| crystal | case | method | remark | shortest Ag-Cu distance from the solute [Å] | shortest Ag-Al distance from the solute [Å] | shortest Ag-C distance from the solute [Å] | Bader charge of the Ag solute [e] | Voronoi volume of the Ag solute [Å³] |
|---|---|---|---|---|---|---|---|---|
| Ag substituting for Al at the coincidence interface of Al-terminated θ-CuAl2(001) with two sheets of graphene | preferred site, 1 solute/1.08 nm², 3:20 surface cells, twisted by 15°, graphene strained by 3.5% and -0.4% in plane | r2SCAN+rVV10 | an idealized interface, with no sites tried inside the graphene | 2.62 | 2.65 | 3.27 | -0.41 | 20.6 |